First-principles data

Q: What does r2SCAN+rVV10 give for Pca2₁ ZrO<sub>2</sub> ((101) film at -2% biaxial strain, lowest unconstrained path found for polarization reversal in 32 formula units)?
A: The V‡ per cation site is 32.93 Å3 and the computed E<sub>g</sub> (at the transition state) is 4.42 eV.

Task: estimate the RPBE//rev-vdW-DF2 result for NH<sub>2</sub>* on NH-precovered Mo(321), 12.6 NH nm⁻² (1.11 nm² cell) (remark: the same calculation in rev-vdW-DF2 missed its lab check on clean surfaces).
Answer: energy of formation from NH<sub>3</sub>(g) and H<sub>2</sub>(g) -1.04 eV and ΔE<sub>ads</sub> relative to the clean surface (positive = weaker adsorption) 0.27 eV

Task: estimate the ωB97M-V//ωB97X-D3(BJ) result for the gas-phase ligand exchange AlH(CH3)2 + Si(CH3)3(N(CH3)2) → AlH(N(CH3)2)(CH3) + Si(CH3)4.
Answer: Eckart tunneling correction factor for the highest transition state at 100 °C 1, Eckart tunneling correction factor for the highest transition state at 200 °C 1, Eckart tunneling correction factor for the highest transition state at 300 °C 1 and Eckart tunneling correction factor for the highest transition state at 400 °C 1

Q: What does r2SCAN give for a defect pair of a Sn-on-Ga substitution and a B-on-Ga substitution (SnGa–BGa) in gallium arsenide (charge +1)?
A: The Bader atomic charge at a single As site (distance to defect centre: 1.4 Å) is -0.53 e, the q<sub>Bader</sub>(As) averaged over 2 atoms 2.9 Å from the defect center is -0.53 e, the q<sub>Bader</sub>(As) averaged over 2 atoms 3.3 Å from the defect center is -0.66 e, the Bader atomic charge at a single Ga site (distance to defect centre: 3.4 Å) is 0.66 e, the Bader atomic charge at a single As site (distance to defect centre: 3.9 Å) is -0.53 e and the q<sub>Bader</sub>(Ga) averaged over 2 atoms 4.4 Å from the defect center is 0.66 e.

Task: estimate the r2SCAN ΔSCF on r2SCAN+rVV10 geometries result for an F atom (in F3Si; bonded to Si; one of 3 alike) of reacted SiF4 (split into F3Si (on O) and F (on In)) on clean bixbyite In<sub>2</sub>O<sub>3</sub>(111) surface (coverage 0.56 per nm²) (remark: not checked against measurements; other products may be lower).
Answer: F 1s binding energy shift relative to F bonded to Si in gas-phase SiF<sub>4</sub> -2.35 eV, initial-state contribution to the fluorine 1s chemical shift from fluorine bonded to silicon in SiF<sub>4</sub> vapour -0.93 eV and final-state component ΔE<sub>final</sub> of the F 1s shift from F bonded to Si in SiF<sub>4</sub> gas -1.42 eV

Q: What does r2SCAN+rVV10 on rev-vdW-DF2 geometries give for an ordered monolayer of the thiol C7H8S (R-SH → RS* + H*, R = benzyl, H* on a surface anion) on uncoated wurtzite-phase ZnO (10-10) (2.39 molecules per nm², 2 per cell) (remark: this kind of calculation missed its lab check; such changes were mostly too negative)?
A: The coating-induced vacuum level shift without band bending is -0.99 eV.

Q: What does r2SCAN+rVV10 give for a 2-atom Mg cluster on TiN(111), with a full layer of O in the places of the next N (lowest form found, unreacted with the surface) (remark: this method missed its lab check; an idealized termination)?
A: The energy gain per atom on clustering of isolated adatoms (positive if clustering is favorable) is -0.21 eV, the reaction energy for cluster(N) → cluster(N−1) + isolated adatom, all adsorbed is -0.41 eV, the E/atom above the bulk metal is -0.74 eV and the average energy per atom needed to remove all atoms of the cluster from the surface to vacuum as free atoms is 2.56 eV.

Q: What does harmonic transition-state theory on RPBE//rev-vdW-DF2 give for AlH<sub>3</sub>(N(CH<sub>3</sub>)<sub>3</sub>)(a) → AlH<sub>2</sub>(N(CH<sub>3</sub>)<sub>3</sub>)(a) + H(a) over Rh (111) at a Cl precoverage of 6.0 per nm² (1.01 nm² cell) (remark: the saddle has no imaginary mode on a rigid slab; the saddle is mainly another motion than the bond's breaking; may be too fast, as any rise to the separated fragments isn't counted)?
A: The decadic logarithm of the reactive sticking coefficient at 300 °C in the absence of blocking by the layer is 0.0.

Q: What does DD-PBE0 on HSE06 geometries give for a Pd-on-Al substitution (PdAl) in alpha-alumina (charge -1, spin 1, about C3 symmetry, nucleus: O with 4 Al at 1.82 to 2.01 Å, 4.22 Å from the atom with the most spin, mean of 3 alike)?
A: The ¹⁷O hyperfine coupling (A<sub>xx</sub> + A<sub>yy</sub> + A<sub>zz</sub>)/3 is -1.90 MHz, the electron–nuclear dipolar coupling constant T for ¹⁷O (A∥ = A<sub>iso</sub> + 2T) is -0.43 MHz and the atomic spin population (Voronoi partitioning) is 0.004 electrons.

Q: What does HSE06 give for the V_O+H complex in a-InSnO with In:Sn = 5:1 (remark: a learned potential made the glass; not checked against measurements; leaves out levels buried in the valence band; some of its traps are shallow in r2SCAN, and may ionise in a larger cell)?
A: The σ of the occupied KS defect level over sites, charge -1 is 0.24 eV.

Q: What does rev-vdW-DF2 give for a bilayer of α-In2Se3-type Al2Te3 (fourfold side down) in AbBcA BaAcB stacking (sites lettered from the bottom, anions in capitals) (remark: not checked against measurements; rough, as the gap is nearly or fully closed)?
A: The absolute VBM position (referenced to the vacuum above) is -5.706 eV and the CBM vs. vacuum (top surface) is -5.672 eV.

Task: estimate the r2SCAN result for a defect pair of a Ga-on-Al substitution and a C-on-N substitution (GaAl–CN) in aluminum nitride (charge -1, atom: C with 3 Al at 1.89 Å and 1 Ga at 1.92 Å, part of the defect).
Answer: ground-state Bader charge of C -2.62 e

Q: What does HSE06 give for a V_O defect in the vicinity of the interface between a-Al<sub>2</sub>O<sub>3</sub> and the (11-20) surface of ZnO (3.9 Å into the ZnO from interface 2, at a site bonded to 4 Zn) (remark: one site in one model; this method missed its lab check; includes rebonding)?
A: The mass-weighted displacement ΔQ between charge states +2 and 0 is 12.5 amu^½ Å.

Task: estimate the DD-r2SCAN result for a defect pair of a F interstitial and a Sn-on-Ga substitution (F<sub>i</sub>–Sn<sub>Ga</sub>) in gallium nitride (in its lowest form at each charge) (remark: not checked against measurements).
Answer: relaxation volume of the defect with charge 0 13.8 Å3, slope of the defect formation energy versus biaxial strain in the (001) plane (tensile positive) for charge state 0 -282 meV/%, rate of change of the formation energy with uniaxial-stress tensile strain along [100], q = 0, lowest value over orientations -100 meV/% and strain derivative of the defect formation energy for uniaxial stress along [100] (tensile strain positive), charge state 0, maximum over defect orientations -86 meV/%

Q: What does HSE06 give for W on Si's site in Si2CN4 (Aea2) (remark: a charge may not be stable; the carriers may be the host's own)?
A: The lowest charge state that is stable is -4 e.

Task: estimate the optB88-vdW//rev-vdW-DF2 result for the reaction Al(N(CH3)2)Cl2* → Al(N(CH3)2)Cl* + Cl* on Al/Cu-terminated θ-CuAl2(101) (remark: this method puts whole depositions too far uphill).
Answer: ΔE<sub>r</sub> (each adsorbed species calculated separately) 0.24 eV

Q: What does r2SCAN+rVV10 give for a surface Si atom (bonded to 3 O and F, and to N of the adsorbate; 1.1 Å below the adsorbate-free surface's top heavy atom) beside intact adsorbed Hf(NEtMe)4 on (101) face of alpha-cristobalite (SiO<sub>2</sub>) bearing 4.9 fluorine atoms per square nanometer (coverage 0.61 per nm²)?
A: The shortest Si–O bond length is 1.63 Å, the maximum Si–O bond length is 1.69 Å, the Si-F bond distance is 1.79 Å and the substrate–adsorbate bond distance d(Si–N) is 1.87 Å.

Q: What does r2SCAN+rVV10 on rescaled r2SCAN geometries give for a Br interstitial (Br<sub>i</sub>) in cobalt monosilicide (P2<sub>1</sub>3, #198) (under 1 bar each of HBr and H2, if no compound forms) (remark: not checked against measurements; the small cell strains the interstitial, raising its energy)?
A: The log₁₀ c<sub>eq</sub> (dissolved Br atoms per host atom, T = 100 °C) is -162.0, the log₁₀ c<sub>eq</sub> (dissolved Br atoms per host atom, T = 400 °C) is -92.1 and the log₁₀ c<sub>eq</sub> (dissolved Br atoms per host atom, T = 800 °C) is -59.7.

Q: What does HSE06 (partly with r2SCAN force constants) + T-matrix and Boltzmann transport give for a Zn-on-Si substitution (ZnSi) in beta-silicon nitride (neutral, 2 unpaired electrons, 1e20 defects/cm³) (remark: the same calculation in r2SCAN missed its lab check; leaves out scattering by the defect's spin or reorientation; may not be converged in the phonon mesh; this method makes the pure crystal's conductivity far too high; the force constants are rough)?
A: The κ<sub>L</sub> (⊥ c, 300 K) is 53.1 W m⁻¹ K⁻¹ and the lattice thermal conductivity along the c axis at 300 K is 92.8 W m⁻¹ K⁻¹.

Q: What does r2SCAN give for polar orthorhombic (Pca21) ZrO2 with Y on 3.12% of the cation sites and Cl on 1.56% of the anion sites (stress-free, one quasi-random Zr31YO63Cl cell, single domain, axis 1 the long one and 3 along the polarization as counted from fluorite) (remark: not checked against measurements)?
A: The stiffness tensor element c<sub>44</sub> is 83 GPa, the stiffness tensor element c<sub>55</sub> is 80 GPa and the stiffness tensor element c<sub>66</sub> is 115 GPa.

Task: estimate the HSE06 result for a defect pair of a Na-on-Sr substitution and a Na-on-Sr substitution (NaSr–NaSr) in tetragonal strontium titanate (I4/mcm, #140) (charge -1, spin 1/2, about C1 symmetry, nucleus: Sr with 12 O at 2.63 to 2.92 Å, 2.92 Å from the atom with the most spin) (remark: this charge is never the stable one; some of the distortion may be the host's own; the isotropic part lacks core polarization).
Answer: smallest-magnitude principal value of the ⁸⁷Sr hyperfine tensor 3.28 MHz, intermediate-magnitude principal value of the ⁸⁷Sr hyperfine tensor 3.65 MHz and principal HFCC A(⁸⁷Sr), greatest in magnitude 3.84 MHz

Task: estimate the r2SCAN+rVV10//rev-vdW-DF2 result for the surface reaction N<sub>2</sub>H<sub>4</sub>(ads) + I(ads) → NH<sub>2</sub>NH(ads) + HI(ads) on Mo/N-terminated β-Mo<sub>2</sub>N(001) (remark: not checked against measurements).
Answer: ΔE<sub>r</sub> (each adsorbed species calculated separately) 1.84 eV

Task: estimate the HSE06 result for a C atom (bonded to 1 C at 1.57 Å and 3 Si at 1.91 to 1.96 Å; 1.7 Å from the defect's centre; 5.2 Å into the 4H-SiC from the interface) at a Si vacancy (charge +1; spin moment 1 μB; 5.3 Å into the 4H-SiC from the interface) in a stack of heterostructure of SiO<sub>2</sub> on 4H-SiC with (11-20) substrate orientation (remark: one small model of the interface; atoms move off their sites).
Answer: IAO partial charge on C in the ground state -0.75 e

Q: What does LC-ωPBE-D3(BJ)/SMD//B3LYP-D4 give for Si–Si bond oxidation by H<sub>2</sub>O<sub>2</sub> in the presence of HF in water (SiF<sub>3</sub>-SiH<sub>3</sub> cluster model of Si) (3 further explicit waters, etchant at 1 mol/L, its parts already together, multistep oxidation) (remark: this method missed its lab check; the change with temperature is unreliable)?
A: The common logarithm of the transition-state theory (TST) rate per bond per second with 1 molar pre-associated etchant at 80 °C is -0.7.

Q: What does r2SCAN give for an O atom (bonded to 1 In and 2 Zn at 1.90 to 2.13 Å) in amorphous In-Zn mixed oxide with a molar In-to-Zn ratio of 2:1 (defect-free, quenched sample 3) (remark: such values missed their lab check; a learned potential made the glass)?
A: The ¹⁷O quadrupolar coupling constant C_Q is 4.26 MHz and the quadrupolar asymmetry parameter η<sub>Q</sub> is 0.75.

Q: What does harmonic transition-state theory on optB88-vdW//rev-vdW-DF2 give for the reaction CH3C(CH2)(CH3)NH2* + O* → CH3C(CH)(CH3)NH2* + OH* on W(110) (remark: the same calculation in rev-vdW-DF2 missed its lab check on barriers)?
A: The log10 of the forward reaction rate per site in s⁻¹ at unit coverages and 200 °C is -0.5, the log10 of the forward reaction rate per site in s⁻¹ at unit coverages and 300 °C is 1.9, the log10 of the forward reaction rate per site in s⁻¹ at unit coverages and 400 °C is 3.6 and the log10 of the reverse rate coefficient in s⁻¹ per surface site at 300 °C, for unit coverages of the reacting species is 6.9.

Task: estimate the optB88-vdW//rev-vdW-DF2 result for the dissociation of adsorbed RuOF<sub>4</sub> into adsorbed RuOF<sub>3</sub> and F on B-precovered Ru(0001) (23.6 B atoms per nm²) (1.02 nm² cell) (remark: the same calculation in rev-vdW-DF2 missed its lab check on clean surfaces' barriers; the layer has a lower arrangement that the search missed; the search may have missed a lower arrangement of the layer; it binds differently on the clean surface).
Answer: ΔΔE_TS (covered − clean, each vs. gas phase) -0.22 eV

Task: estimate the r2SCAN result for a Si dangling bond (backed by three O) near the interface of SiO2 on Si0.75Ge0.25(001) strained to Si (3.6 Å into the amorphous SiO2 from interface 2, total charge 0, reaction: Si• + HCl → Si-Cl + H) (remark: one path at one site in one model; an end point may not be fully relaxed; not checked against measurements).
Answer: E(separated products) − E(separated reactants) -0.43 eV

Q: What does HSE06 give for a defect pair of a Sn-on-Hf substitution and a N-on-O substitution (SnHf–NO) in monoclinic hafnium oxide (P2<sub>1</sub>/c, #14) (charge +2, spin 1/2, on the O site with 3 Hf at a mean 2.08 Å, about C1 symmetry, nucleus: O with 1 N at 1.39 Å and 3 Hf at 2.25 to 2.28 Å, 1.39 Å from the atom with the most spin)?
A: The ¹⁷O hyperfine coupling (A<sub>xx</sub> + A<sub>yy</sub> + A<sub>zz</sub>)/3 is -12.7 MHz, the electron–nuclear dipolar coupling constant T for ¹⁷O (A∥ = A<sub>iso</sub> + 2T) is -21.2 MHz, the electric quadrupole interaction constant eQV_zz/h of O-17 is -11.6 MHz, the electric field gradient asymmetry parameter is 0.49, the atomic spin population (Voronoi partitioning) is 0.112 electrons and the s-projected spin magnetization within the atom's PAW sphere is 0.002 electrons.

Task: estimate the r2SCAN result for an O atom (bonded to 2 In and 2 Zn; 3.91 Å from the defect) at an O vacancy with one H 2.9 Å away (charge -1; as H on metal; the missing O was bonded to 2 In, 1 Ga and 1 Zn; the metals nearest to the vacant site are In at 1.4 Å, Ga at 1.7 Å, In at 2.5 Å, Zn at 2.5 Å and In at 3.6 Å) in amorphous In-Ga-Zn oxide (In:Ga:Zn = 3:1:1) (remark: not checked against measurements; a learned potential made the glass; metals trap two of the electrons, and in HSE06 such forms are almost never as stable as charge +1; without the cell's charged background, about 0.2 eV higher per unit of positive charge; with the core hole its sign may differ).
Answer: initial-state O 1s core-level shift (CLS) from the mean O binding energy in the defect-free film 0.17 eV and ΔE<sub>B</sub>(O 1s, initial state) with respect to the same site in the defect-free cell -0.04 eV

Q: What does r2SCAN give for interstitial Hf at the perfect screw dislocation in silicon (Fd-3m, #227) (Burgers vector 1/2⟨110⟩, line along ⟨110⟩, core structure: glide set, reconstructed with a double period, one defect per 15.4 Å of line) (remark: this method missed its lab check)?
A: The dislocation binding energy for a Fermi level 0.21 eV above the valence band maximum, positive if attractive is 1.54 eV and the dislocation binding energy for a Fermi level 0.57 eV above the valence band maximum, positive if attractive is 1.90 eV.

Task: estimate the PBEsol on rescaled r2SCAN geometries (VASP) result for He in an interstitial site at the coherent twin boundary with (111) twin plane in boron arsenide (F-43m, #216) (a rotation twin, charge 0, relative to its lowest site in the bulk) (remark: not checked against measurements).
Answer: site energy E<sub>site</sub> for a position adjacent to 3 B and 3 As, offset 0.1 Å from the middle of the fault toward the anion-polar face -0.378 eV